{"formula": "H-terminated Ge(100)-(2×1), one H per dimer atom, after substituting F for 0.8 H per nm²", "case": "reaction H(surface) + HF(g) → F(surface) + H2(g), surface area of 1.28 nm² per cell", "xc": "RPA@PBEsol//r2SCAN+rVV10", "remark": "r2SCAN+rVV10 missed its lab check on metals", "mean ΔE_rxn from zero up to this coverage [eV]": -0.35}
{"formula": "O-covered (0.6 per nm²) rearranged C54-TiSi₂(001), starting from the bare surface", "case": "reaction O(g) → O(surface), surface area of 1.57 nm² per cell", "xc": "RPBE//r2SCAN+rVV10", "remark": "not checked against measurements; a rebuilt layer, which a real surface needn't reach", "mean ΔE_rxn from zero up to this coverage [eV]": -6.70}
{"formula": "Si(111) with a full OH monolayer on the surface Si atoms, after 2.6 nm⁻² of the OH have been replaced by Cl", "case": "reaction OH(surface) + 1/2 Cl2(g) → Cl(surface) + 1/2 O2(g) + 1/2 H2(g), surface area of 1.15 nm² per cell", "xc": "HSE06//r2SCAN+rVV10", "remark": "r2SCAN+rVV10 missed its lab check on metals", "mean ΔE_rxn from zero up to this coverage [eV]": 1.48}
{"formula": "initially bare amorphous Al2O3, after replacing 7.2 O per nm² by S", "case": "reaction O(surface) + 1/2 S2(g) → S(surface) + 1/2 O2(g), 1.11 nm² cell", "xc": "r2SCAN+rVV10", "remark": "not checked against measurements; a rebuilt layer, which a real surface needn't reach; one patch of a glass that a learned potential made", "mean ΔE_rxn from zero up to this coverage [eV]": 2.32}